Computed values

Crystal  Symmetry  Case  Theory  Remark  Ionization potential [eV]
Cl3 I1 N1 V1  -  S_{Cl} (site 3 of 3) in a sheet, 8.33% S-doped  r2SCAN  doubtful  6.8
Mg1 Ni1 O3(001)  Pnma  7.3-Å-thick slab  HSE06  -  7.2